1. Li2GeMoO6 (R-3): PBEsol (remark: doubtful) m_e* 1.24 m_e
2. Pb₂Zn₂TeSe₃ (No. 42): mBJ (remark: doubtful) m_e* 0.37 m_e
3. Ca₂MgZn₃O₆ (No. 146): PBEsol m_e* 0.25 m_e
4. Ge₄SSe₂Te (No. 8): PBE+D2 m_e* 0.23 m_e
5. NaLi₂CuTiSe₄ (No. 111), (001)-plane biaxial strain: -1%: PBE m_e* 1.22 m_e
6. Sc₄AlN₅ (No. 166): PW91 (remark: doubtful: the gap is so narrow that the bands may be inverted) m_e* 0.27 m_e
7. KMgYN₂ (No. 115), under 1 GPa: TPSS m_e* 0.32 m_e
8. YInTe₂Cl₂, atomically thin sheet, +2.4% equibiaxial in-plane strain: PBE m_e* 0.83 m_e
9. Ca₃VSe₄ (No. 221): RPBE+U m_e* 1.06 m_e
10. Cu₂ScGaO₄ (No. 164): LDA m_e* 0.46 m_e
11. ZnSnO₂ (No. 99): PBEsol+D3 (remark: doubtful) m_e* 0.32 m_e
12. Be₃CdO₄ (No. 121): PBE m_e* 0.37 m_e
13. high quartz (SiO₂), (101̄0)-plane biaxial strain: +1%: r2SCAN m_e* 0.52 m_e; vs experiment: SiO2 (amorphous): electron mass = 0.5 m_e (film, tunnelling effective mass, thermally grown thin oxide, Fowler-Nordheim tunnelling)
14. Ga₅P₂As₂Sb (No. 44): PBEsol m_e* 0.05 m_e
15. GeS2 (Ibam): rVV10 m_e* 0.59 m_e
16. Cu₄ICl₃ (No. 215), (111)-plane biaxial strain: -3%: PBEsol m_e* 0.20 m_e
17. GeSiN₂O (No. 4), (001)-plane biaxial strain: +1.2%: LDA m_e* 0.43 m_e
18. Li₃AuO₂ (No. 167): PBE m_e* 0.94 m_e
19. Cs₂PbSnBr₆ (No. 225): LDA m_e* 0.11 m_e
20. KLi₂AsO₄ (No. 121): PBEsol m_e* 0.54 m_e
21. NaY2FeO6 (R-3), +3% uniaxial strain along [0001]: mBJ m_e* 2.85 m_e
22. Ge₃Si₃N₈ (No. 5): PBEsol m_e* 0.37 m_e
23. Ge₂Sc₂Te₅ (No. 164), uniaxial strain ∥ [11̄00]: +3%, transverse dimensions constant: LDA (remark: doubtful) m_e* 0.50 m_e
24. Li₂CO₃ (No. 176): revPBE+D3 m_e* 1.47 m_e
25. akimotoite (MgSiO3) (R-3), -2% biaxial strain in the (0001) plane: PBE m_e* 0.40 m_e
26. cubic PbHfO₃ (No. 221): revTPSS m_e* 0.26 m_e
27. Al₆Sb₅As (No. 6): RPBE m_e* 0.15 m_e
28. SnSiP₂ (No. 156): PBE m_e* 0.38 m_e
29. CdSnO3 (C2/m), +2% biaxial strain in the (010) plane: PBEsol (remark: doubtful: the gap is so narrow that the bands may be inverted) m_e* 0.11 m_e
30. Hg₃Zn₅S₈ (No. 6), +2% axial strain in the [010] direction: LDA m_e* 0.11 m_e
31. TaVO₅ (No. 11): PBEsol (remark: doubtful) m_e* 2.98 m_e
32. InGa₃Se₃S (No. 156), (0001)-plane biaxial strain: -1%: PBEsol m_e* 0.12 m_e